Calculations on interstitial H in amorphous InGaZnO4 of low density (4.75 g/cm³) (168-atom sample no. 7) with HSE06 (remark: a learned potential made the glass; the activation energy is too high, to judge by measurements) yield a percolation threshold energy for long-range hopping above the most stable site, charge state +1 of 1.69 eV.
With DD-PBE0, we obtain for missing oxygen atom in amorphous In-Zn oxide with an In-to-Zn atomic ratio of 1:2 (independent structural model 2 with 156 atoms) (remark: a learned potential made the glass; not checked against measurements; corrected for the glass's own relaxation) a percolation threshold energy for long-range hopping above the most stable site, charge state +2 of 1.16 eV.